First-principles data

crystal & case & functional & remark & result \\
\hline
aqueous Al-N scission with HCl as the etching species (AlCl2(H2O)-NH2 cluster for AlN) & 3 extra explicit H2O, [preassociated etchant] = 1 M, via initial coordination of the entering group to the metal & r2SCAN-D4/SMD//B3LYP-D4 & this method missed its lab check; includes the metal's uptake of water; the metal may hold too few waters & Gibbs energy of the reactant complex relative to the separated reactants (25 °C) -41.0 kJ/mol; Gibbs energy of the first transition state relative to the separated reactants (Al-Cl forms, 25 °C) 6.1 kJ/mol; Gibbs energy of the intermediate relative to the separated reactants (with the bond whole and a new group other than water on the metal, 25 °C) -11.9 kJ/mol; Gibbs energy of the second transition state relative to the separated reactants (Al-N breaks and H transfer, 25 °C) 48.1 kJ/mol; Gibbs energy of the product complex relative to the separated reactants (25 °C) -19.1 kJ/mol \\
Si-O bond breaking by H2O in the water-solvated Si(OH)3-OSi(OH)2F cluster model of SiO2 & in neat water with 3 additional explicit waters, associative route & LC-ωPBE-D3(BJ)/SMD//B3LYP-D4 & this method missed its lab check & Gibbs energy of the reactant complex relative to the separated reactants (25 °C) 1.8 kJ/mol; Gibbs energy of the first transition state relative to the separated reactants (Si-O forms, 25 °C) 54.9 kJ/mol; Gibbs energy of the first intermediate relative to the separated reactants (adduct, 25 °C) 52.9 kJ/mol; Gibbs energy of the second intermediate relative to the separated reactants (adduct, 25 °C) 73.4 kJ/mol; Gibbs energy of the product complex relative to the separated reactants (25 °C) 18.1 kJ/mol \\
Si-O bond breaking by H2O in the water-solvated SiH(GeH3)2-OH cluster model of SiGe & in neat water with 3 additional explicit waters, associative route & ωB97M-V/C-PCM//B3LYP-D4 & this method missed its lab check & Gibbs energy of the reactant complex relative to the separated reactants (25 °C) 20.5 kJ/mol; Gibbs energy of the intermediate relative to the separated reactants (adduct, 25 °C) 97.3 kJ/mol; Gibbs energy of the product complex relative to the separated reactants (25 °C) 19.3 kJ/mol \\
low-k OSG Si-O scission by F⁻(aq) with NH4⁺(aq) (cluster model Si(CH3)2(OH)-OSi(OH)3) & associative mechanism, 3 additional explicit waters, preformed etchant complex at 1 mol/L & ωB97M-V/C-PCM//B3LYP-D4 & this method missed its lab check & Gibbs energy of the reactant complex relative to the separated reactants (25 °C) 1.5 kJ/mol; Gibbs energy of the first transition state relative to the separated reactants (Si-F forms, 25 °C) 67.0 kJ/mol; Gibbs energy of the intermediate relative to the separated reactants (adduct, 25 °C) 48.7 kJ/mol; Gibbs energy of the second transition state relative to the separated reactants (Si-O breaks and H transfer, 25 °C) 64.2 kJ/mol; Gibbs energy of the product complex relative to the separated reactants (25 °C) 25.0 kJ/mol \\
Ge–O bond cleavage in GeCl(OH)2-OGeH3 (a cluster model of GeO2) by HF together with H3O⁺ in aqueous solution & associative mechanism, 3 additional explicit waters, preformed etchant complex at 1 mol/L & LC-ωPBE-D3(BJ)/SMD//B3LYP-D4 & this method missed its lab check & Gibbs energy of the reactant complex relative to the separated reactants (25 °C) 21.7 kJ/mol \\
aqueous hydrolysis of Ge(OH)3-OH at the Ge–O linkage & in neat water with 3 additional explicit waters, associative route & ωB97M-V/C-PCM//B3LYP-D4 & this method missed its lab check & Gibbs energy of the reactant complex relative to the separated reactants (25 °C) 12.0 kJ/mol; Gibbs energy of the first transition state relative to the separated reactants (Ge-O forms, 25 °C) 32.3 kJ/mol; Gibbs energy of the first intermediate relative to the separated reactants (adduct, 25 °C) 28.8 kJ/mol; Gibbs energy of the second intermediate relative to the separated reactants (adduct, 25 °C) 65.7 kJ/mol; Gibbs energy of the third intermediate relative to the separated reactants (adduct, 25 °C) 32.3 kJ/mol; Gibbs energy of the product complex relative to the separated reactants (25 °C) 10.7 kJ/mol \\
aqueous Ga-P scission with HF as the etching species (Ga(OH)2(H2O)-PH2 cluster for GaP) & reactants plus 3 explicit H2O, etchant conc. 1 M, direct non-adduct route & ωB97M-V/SMD//B3LYP-D4 & this method missed its lab check; includes the metal's uptake of water; the metal may hold too few waters & Gibbs energy of the reactant complex relative to the separated reactants (25 °C) -11.1 kJ/mol; Gibbs energy of the first transition state relative to the separated reactants (H transfer, 25 °C) 43.5 kJ/mol; Gibbs energy of the intermediate relative to the separated reactants (with the bond whole and no new group other than water on the metal, 25 °C) 7.6 kJ/mol; Gibbs energy of the second transition state relative to the separated reactants (Ga-F forms, Ga-P breaks and H transfer, 25 °C) 34.7 kJ/mol; Gibbs energy of the product complex relative to the separated reactants (25 °C) -30.6 kJ/mol \\
the aqueous cleavage of the Si-O bond of Si(OH)3-OH by acid hydrolysis with H3O⁺ & 2 further explicit waters, etchant at 1 mol/L, associative path & ωB97M-V/C-PCM//B3LYP-D4 & this method missed its lab check; probably too high, as the hydronium must stay beside the bond & Gibbs energy of the reactant complex relative to the separated reactants (25 °C) 27.5 kJ/mol; Gibbs energy of the first transition state relative to the separated reactants (Si-O forms, 25 °C) 47.4 kJ/mol; Gibbs energy of the intermediate relative to the separated reactants (adduct, 25 °C) 46.8 kJ/mol; Gibbs energy of the second transition state relative to the separated reactants (Si-O breaks and H transfer, 25 °C) 53.8 kJ/mol; Gibbs energy of the product complex relative to the separated reactants (25 °C) 27.3 kJ/mol \\